When Cd₂SSe in #115 is calculated with PBE+D3(BJ), the frequency of the lowest Γ-point optical mode (negative values denote imaginary frequencies) is 44.27 1/cm.